YMn2Si2C in P4/mmm by r²SCAN → largest atomic magnetic moment 2.22 μB, magnetization 0.00 T, spin polarization ratio at the Fermi energy (absolute value) 0.00 %, energy by which FM order is favored over the best competing order -80 meV per magnetic atom
NiGeWO6 in P321 by r²SCAN+U (remark: the magnetic order is undecided) → largest atomic magnetic moment 1.68 μB, magnetization 0.09 T, energy by which FM order is favored over the best competing order -2 meV per magnetic atom
CaFeScO4 in P2_1/m by r²SCAN+U → largest atomic magnetic moment 4.00 μB, magnetization 0.00 T, energy by which FM order is favored over the best competing order -52 meV per magnetic atom
Cr3PoTe3 in Cm by r²SCAN → largest atomic magnetic moment 3.60 μB, magnetization 0.65 T, spin polarization ratio at the Fermi energy (absolute value) 97 %, energy by which FM order is favored over the best competing order 27 meV per magnetic atom